{"formula": "tetragonal Nb5S4", "sg": "I4/m, no. 87", "xc": "PET-OMat-S (machine-learned potential)", "Voigt–Reuss–Hill shear modulus [GPa]": 76.86, "modulus of elasticity (Hill average) [GPa]": 194.5, "elastic constant C11 [GPa]": 215.5, "elastic constant C12 [GPa]": 112.5, "elastic constant C13 [GPa]": 83.80, "elastic constant C33 [GPa]": 253.3}
{"formula": "rhombohedral BeSnAs2", "sg": "R3m, no. 160", "xc": "PET-MAD-S 1.6 (machine-learned potential)", "Voigt–Reuss–Hill shear modulus [GPa]": 40.00, "modulus of elasticity (Hill average) [GPa]": 98.71, "elastic constant C11 [GPa]": 122.4, "elastic constant C12 [GPa]": 32.92, "elastic constant C13 [GPa]": 28.80, "elastic constant C33 [GPa]": 130.3}